Simulation summary

Task: estimate the LDA (VWN) result for Cr4RuIr4 (Imm2, No. 44) (remark: doubtful: the average over energy may be far from the value at the Fermi level itself, and can even change the other way).
Answer: density of states within about 0.2 eV of the Fermi level 1.192 states/eV per atom

Task: estimate the DFT (PBEsol) result for AlB2 (P6/mmm, No. 191) (uniaxially strained by +2% along [1-100], zero transverse strain).
Answer: density of states within about 0.2 eV of the Fermi level 0.124 states/eV per atom, energy relative to the unstrained cell 5.946 meV/atom and uniaxial stress, positive in tension 10.87 GPa

Q: What does DFT (PBEsol) give for Co6AlGa (P4/mmm, No. 123) (+1.5% (110) biaxial strain)?
A: The density of states within about 0.2 eV of the Fermi level is 1.458 states/eV per atom, the spin polarisation near the Fermi level is -73.02 %, the largest spin moment on one atom is 1.555 μB and the mean in-plane stress, positive in tension is 4.094 GPa.

Q: What does WC give for Ti2NbB4 (Immm, No. 71)?
A: The density of states within about 0.2 eV of the Fermi level is 0.310 states/eV per atom.

Task: estimate the mBEEF result for B2 RhAl (Pm-3m) (-1.5% biaxial strain in the (001) plane).
Answer: density of states within about 0.2 eV of the Fermi level 0.293 states/eV per atom, mean Fermi velocity 5.263 10⁵ m/s, energy relative to the unstrained cell 7.230 meV/atom and mean in-plane stress, positive in tension -5.385 GPa

Q: What does DFT (PBEsol) give for SrAgZn (P-62m)?
A: The density of states within about 0.2 eV of the Fermi level is 0.661 states/eV per atom.

Q: What does DFT (r2SCAN) give for CsTcI6 (R-3m, No. 166)?
A: The density of states within about 0.2 eV of the Fermi level is 1.502 states/eV per atom.

Q: What does DFT (r2SCAN) give for Co3PtCu2 (Amm2, No. 38) (at the lattice parameters of Co3NiCu2)?
A: The density of states within about 0.2 eV of the Fermi level is 0.692 states/eV per atom, the spin polarisation near the Fermi level is -66.68 % and the largest spin moment on one atom is 1.980 μB.

Task: estimate the r2SCAN+D3(BJ) result for Ga (Pa-3, No. 205) (remark: doubtful).
Answer: density of states within about 0.2 eV of the Fermi level 0.334 states/eV per atom

Task: estimate the DFT (LDA) result for CrB-type NbB (Cmcm).
Answer: density of states within about 0.2 eV of the Fermi level 0.246 states/eV per atom and mean Fermi velocity 5.840 10⁵ m/s

Task: estimate the v2-sregTM result for FeNbO3 (R-3c, No. 167).
Answer: density of states within about 0.2 eV of the Fermi level 0.567 states/eV per atom, spin polarisation near the Fermi level -93.45 % and largest spin moment on one atom 3.270 μB

Q: What does rSCAN give for Zr4RhCo3 (P4/mmm, No. 123)?
A: The density of states within about 0.2 eV of the Fermi level is 1.048 states/eV per atom.

Q: What does rev-vdW-DF2 give for Ge2SnSe2Te2 (C2/m, No. 12) (at the lattice parameters of Ge2PtSe2Te2)?
A: The density of states within about 0.2 eV of the Fermi level is 0.357 states/eV per atom.

Q: What does r2SCAN+SOC give for TiPt3Cu2 (Cmmm, No. 65)?
A: The density of states within about 0.2 eV of the Fermi level is 0.373 states/eV per atom.

Q: What does DFT (PBEsol) give for TiTaFeIr (F-43m)?
A: The density of states within about 0.2 eV of the Fermi level is 0.787 states/eV per atom, the mean Fermi velocity is 3.473 10⁵ m/s, the spin polarisation near the Fermi level is 34.99 %, the shear modulus (Hill average) is 64.47 GPa, the Young's modulus (Hill average) is 177.2 GPa and the elastic constant C11 is 297.0 GPa.

Q: What does r2SCAN+D3(BJ)-ATM+SOC give for Zr4PSe5 (C2/m) (+2.4% biaxial strain in the (001) plane, other dimensions held) (remark: doubtful)?
A: The density of states within about 0.2 eV of the Fermi level is 0.365 states/eV per atom.

Q: What does vdW-DF-C09 give for V2Pb (I4/mmm, No. 139) (at the lattice parameters of V2Sn)?
A: The density of states within about 0.2 eV of the Fermi level is 0.655 states/eV per atom and the mean Fermi velocity is 3.064 10⁵ m/s.

Task: estimate the DFT (r2SCAN) result for Rh5Ge (C2/m, No. 12) (at p = 3 GPa).
Answer: density of states within about 0.2 eV of the Fermi level 1.098 states/eV per atom

Task: estimate the DFT (LDA) result for full-Heusler MnIr2Si.
Answer: density of states within about 0.2 eV of the Fermi level 0.889 states/eV per atom, mean Fermi velocity 2.412 10⁵ m/s, spin polarisation near the Fermi level -35.33 % and largest spin moment on one atom 3.321 μB

Q: What does DFT (LDA) give for IrCoRhAl4 (Amm2) (+1% biaxial strain in the (001) plane)?
A: The density of states within about 0.2 eV of the Fermi level is 0.446 states/eV per atom.

Task: estimate the DFT (PBEsol) result for SrNiPdSi (P63mc, No. 186).
Answer: density of states within about 0.2 eV of the Fermi level 0.551 states/eV per atom and energy relative to the R3m structure -1.24 meV/atom

Q: What does DFT (r2SCAN) give for Y2Pt6B (Fm-3m, No. 225)?
A: The density of states within about 0.2 eV of the Fermi level is 0.623 states/eV per atom.

Q: What does DFT (r2SCAN) give for HfZr4CN4 (R3m, No. 160) (uniaxially strained by +1.5% along [1-100], zero transverse strain)?
A: The density of states within about 0.2 eV of the Fermi level is 0.304 states/eV per atom, the energy relative to the unstrained cell is 3.649 meV/atom and the uniaxial stress, positive in tension is 6.657 GPa.

Task: estimate the DFT (LDA) result for Ru3Rh3Al2 (Pmmm, No. 47).
Answer: density of states within about 0.2 eV of the Fermi level 1.132 states/eV per atom

Q: What does TM give for AsSb2Se4 (R-3m, No. 166)?
A: The density of states within about 0.2 eV of the Fermi level is 0.410 states/eV per atom.

Task: estimate the DFT (r2SCAN) result for CeYAu4In2 (P4/mmm, No. 123) (remark: doubtful).
Answer: density of states within about 0.2 eV of the Fermi level 0.543 states/eV per atom and largest spin moment on one atom 0.875 μB

Q: What does DFT (PBEsol) give for FePt2Ni (I4/mmm, No. 139)?
A: The density of states within about 0.2 eV of the Fermi level is 1.023 states/eV per atom, the mean Fermi velocity is 3.003 10⁵ m/s, the spin polarisation near the Fermi level is -32.42 % and the largest spin moment on one atom is 2.998 μB.

Task: estimate the DFT (r2SCAN) result for Cs2Lu2Bi2S (I4/mmm) (+2.4% uniaxial strain along [100]).
Answer: density of states within about 0.2 eV of the Fermi level 0.242 states/eV per atom, energy relative to the unstrained cell 4.823 meV/atom and uniaxial stress, positive in tension 1.778 GPa

Task: estimate the DFT (LDA) result for NbW3Mo (Fmm2, No. 42).
Answer: density of states within about 0.2 eV of the Fermi level 0.457 states/eV per atom

Task: estimate the DFT (r2SCAN) result for Ti3VB4 (Cm, No. 8) (-0.75% [100] uniaxial strain).
Answer: density of states within about 0.2 eV of the Fermi level 0.456 states/eV per atom, energy relative to the unstrained cell 0.811 meV/atom and uniaxial stress, positive in tension -3.096 GPa

Task: estimate the DFT (PBEsol) result for Ge3Si6C (Imm2).
Answer: density of states within about 0.2 eV of the Fermi level 0.050 states/eV per atom

Q: What does HISS+SOC give for WCo3Si5 (I-4m2)?
A: The density of states within about 0.2 eV of the Fermi level is 0.189 states/eV per atom.